First-principles data

[revPBE+D3] ZrAu₂ [I4/mmm, no. 139]: spin moment of Zr = 0.00 μB